Computed values

Q: What does r2SCAN+rVV10 give for L12 Ni$_{3}$Pd (remark: doubtful)?
A: The mean Fermi velocity is 2.617 10⁵ m/s.

Task: estimate the PBE result for L21 VNi$_{2}$Sn.
Answer: mean Fermi velocity 1.935 10⁵ m/s

Q: What does LDA give for PtCu in P4/mmm, tetragonal?
A: The mean Fermi velocity is 4.248 10⁵ m/s and the energy relative to the Amm2 structure is -238.8 meV/atom.

Task: estimate the PBE result for D022 zirconium trialuminide in I4/mmm, tetragonal (remark: doubtful).
Answer: mean Fermi velocity 5.924 10⁵ m/s

Q: What does LDA give for L21 FeCo$_{2}$Ge?
A: The mean Fermi velocity is 2.496 10⁵ m/s and the largest spin moment on one atom is 2.756 μB.

Q: What does r²SCAN give for half-Heusler NbCoSb?
A: The mean Fermi velocity is 2.220 10⁵ m/s.

Task: estimate the PBEsol result for Nb$_{2}$AsP in Imm2, orthorhombic (-0.8% biaxial strain in the (001) plane) (remark: doubtful).
Answer: mean Fermi velocity 3.243 10⁵ m/s

Q: What does PBEsol give for TaSiCSn in Pmm2, orthorhombic (at 20 GPa) (remark: doubtful)?
A: The mean Fermi velocity is 4.744 10⁵ m/s.

Task: estimate the r2SCAN+rVV10 result for Co$_{2}$FeTl in Fm$\bar{3}$m, cubic.
Answer: mean Fermi velocity 3.973 10⁵ m/s and largest spin moment on one atom 3.032 μB

Task: estimate the AM05 result for NiCuAl$_{2}$ in R3m, rhombohedral (remark: doubtful).
Answer: mean Fermi velocity 4.977 10⁵ m/s

Q: What does PW91 give for FeCoAl$_{2}$ in Fm$\bar{3}$m, cubic?
A: The mean Fermi velocity is 3.136 10⁵ m/s.

Experiment gives Sb (R-3m) a shear modulus of 20.6 GPa and a Young's modulus of 77.9 GPa (298 K).
Task: estimate the PBE result for Sb in Pm-3m.
Answer: mean Fermi velocity 15.82 10⁵ m/s, shear modulus (Hill average) 22.78 GPa, Young's modulus (Hill average) 60.21 GPa, elastic constant C11 140.1 GPa, elastic constant C12 14.42 GPa and elastic constant C44 9.67 GPa

Q: What does r²SCAN give for WMo3 in Cmmm (-3% uniaxial strain along [010]) (remark: doubtful)?
A: The mean Fermi velocity is 7.572 10⁵ m/s and the energy relative to the unstrained cell is 14.01 meV/atom.

Task: estimate the LAK result for Ag$_{3}$Bi in Pm$\bar{3}$m, cubic (remark: doubtful).
Answer: mean Fermi velocity 10.14 10⁵ m/s

Task: estimate the PBE result for Eu$_{2}$SeTe in R$\bar{3}$m, rhombohedral (+1.6% biaxial strain in the (0001) plane, other dimensions held).
Answer: mean Fermi velocity 1.353 10⁵ m/s, largest spin moment on one atom 6.617 μB, energy relative to the unstrained cell 3.528 meV/atom and mean in-plane stress, positive in tension 1.343 GPa

Task: estimate the LDA+SOC result for SiGa in Pm$\bar{3}$m, cubic.
Answer: mean Fermi velocity 14.56 10⁵ m/s

Q: What does r²SCAN give for L12 Pd$_{3}$Au (-1% biaxial strain in the (110) plane) (remark: doubtful)?
A: The mean Fermi velocity is 2.693 10⁵ m/s.

Q: What does PBEsol give for hcp Pt in P63/mmc (+4.5% biaxial strain in the (0001) plane)?
A: The mean Fermi velocity is 2.838 10⁵ m/s, the energy relative to the unstrained cell is 58.16 meV/atom and the mean in-plane stress, positive in tension is 9.655 GPa.

Q: What does r²SCAN give for InGaNSb in R3m, rhombohedral (-1.6% uniaxial strain along [0001]) (remark: doubtful)?
A: The mean Fermi velocity is 4.847 10⁵ m/s.

Task: estimate the PBEsol result for SnPd$_{3}$ in Pm$\bar{3}$m, cubic (on the lattice of CoPd3).
Answer: mean Fermi velocity 2.854 10⁵ m/s, shear modulus (Hill average) 115.8 GPa, Young's modulus (Hill average) 313.1 GPa, elastic constant C11 453.1 GPa, elastic constant C12 299.6 GPa and elastic constant C44 152.7 GPa

Task: estimate the PBEsol result for TiZrN$_{2}$ in P$\bar{6}$m2, hexagonal (remark: doubtful).
Answer: mean Fermi velocity 4.274 10⁵ m/s

Q: What does PBE give for gold diantimonide in Fm$\bar{3}$m, cubic (on the lattice of AuGa2) (remark: doubtful)?
A: The mean Fermi velocity is 11.05 10⁵ m/s.

Task: estimate the TPSS result for B2 IrAl in Pm$\bar{3}$m, cubic.
Answer: mean Fermi velocity 4.710 10⁵ m/s

Task: estimate the PBE result for GaTa in P6$_{3}$/mmc, hexagonal.
Answer: mean Fermi velocity 3.550 10⁵ m/s